Computed values

crystal; space group; system; expt.; functional; remark; result
cobalt nickel silicide (CoNi3Si4); R3; -; -; DFT (LDA); -; D(E) averaged from about 0.2 eV below to about 0.2 eV above EF 0.314 states/eV per atom
C15 Mg2La; Fd-3m; -; a = 8.801 Å (Cu2Mg type), density 3.677 g/cm³; DFT-PBE; -; "a-axis lattice constant 8.779 angstrom; mass density 3.682 g/cc; mean NN distance 3.282 angstrom"
strontium lead titanium oxide (SrPbTi2O6); P4/mmm; +2% biaxial strain in the (001) plane, other dimensions held; -; DFT (LDA); doubtful; hole eff. mass (directional harmonic avg.) 1.621 m_0
cadmium cobalt oxide (CdCo2O3); Cm; -; -; CHGNet 0.3.0 (machine-learned potential); -; volume 14 Å³/atom
beta-quartz germanium dioxide; P6222; -; -; rev-vdW-DF2; -; electron effective mass 0.39 m_0
magnesium gallium vanadium phosphide (Mg2GaVP4); I-4; +2% biaxial strain in the (100) plane; -; r2SCAN+D3(BJ)-ATM; -; volume 22 Å³/atom
potassium lithium telluride (KLiTe2); P63/mmc; -; -; DFT-HSE06; -; calculated bandgap energy 0.8 eV
Ga2AlSbAs2; P3m1; -; -; PET-MAD-S 1.6 (machine-learned potential); -; formation energy from the elements -0.4 eV/atom
AlNbSb2Cl2; P2/m; on the lattice of AlNbAs2Cl2; -; rev-vdW-DF2; -; D(E) averaged from about 0.2 eV below to about 0.2 eV above EF 0.537 states/eV per atom
intermetallic K2EuIn7; Cmcm; -; -; PBE+U; -; highest spin magnetic moment among all atomic sites 6.760 μ_B
SbNiO3; R3; -; -; MACE-MPA-0 (machine-learned potential); -; "Hill shear modulus 57.49 GPa; isotropic Young's modulus in the Voigt–Reuss–Hill (VRH) scheme 152.9 GPa; Poisson's ratio (Voigt–Reuss–Hill average) 0.330; speed of sound (longitudinal, polycrystalline) 6.027 km/s; S-wave velocity of the polycrystalline material 3.037 km/s; Debye temperature (elastic) 440.8 K"
hafnium vanadium nitride (HfVN2); P4/mmm; -; -; MACE-MPA-0 (machine-learned potential); not the ground state; bulk elastic modulus 239 GPa